First-principles data

NbRh₄Al₅(1 1 0) surface (P4/mmm, no. 123), 8.3 Å thick / r²SCAN+D3(BJ) / density of states within about 0.2 eV of the Fermi energy: 0.486 states/eV per atom
W₂Mo₂Co (Cm, no. 8) / HISS / density of states within about 0.2 eV of the Fermi energy: 0.472 states/eV per atom / spin polarization near the Fermi level: 1.07 % / largest local spin magnetic moment μ_spin: 2.079 μ_B
HfGe (Fm-3m) / WC / density of states within about 0.2 eV of the Fermi energy: 0.275 states/eV per atom / mean Fermi velocity ⟨v_F⟩: 4.847 10⁵ m/s
Ti₂PdZn (I4/mmm, no. 139) / DFT-PBEsol / density of states within about 0.2 eV of the Fermi energy: 1.107 states/eV per atom / mean Fermi velocity ⟨v_F⟩: 3.788 10⁵ m/s
YbCr₂Si₂(1 0 0) surface (I4/mmm, no. 139), 3.7 Å thick / DFT-PBEsol (remark: doubtful) / density of states within about 0.2 eV of the Fermi energy: 1.556 states/eV per atom
TiMnRuAl (F-43m) / DFT-HSE06 / density of states within about 0.2 eV of the Fermi energy: 0.406 states/eV per atom / spin polarization near the Fermi level: 1.57 % / largest local spin magnetic moment μ_spin: 3.986 μ_B
HfZrTa2Si2 (I4mm), (100) surface, 5.7 Å film / DFT-PBEsol / density of states within about 0.2 eV of the Fermi energy: 1.090 states/eV per atom
Sr2RhGa6 (P-3m1), (10-10) surface, 20.8 Å film / DFT-r2SCAN / density of states within about 0.2 eV of the Fermi energy: 0.382 states/eV per atom
SrNi₂Ga₂ (Fddd, no. 70) / optPBE-vdW / density of states within about 0.2 eV of the Fermi energy: 0.587 states/eV per atom
Fe5Zn (Cmmm) / MS-PBEl / density of states within about 0.2 eV of the Fermi energy: 0.602 states/eV per atom / spin polarization near the Fermi level: 13.58 % / largest local spin magnetic moment μ_spin: 2.521 μ_B
Nb₂V₃Mo₂ (R3̄m, no. 166) / SOGGA / density of states within about 0.2 eV of the Fermi energy: 1.210 states/eV per atom
Sc4RhPd2Ga (R-3m), (10-10) surface, 6.7 Å film / DFT-PBEsol / density of states within about 0.2 eV of the Fermi energy: 0.781 states/eV per atom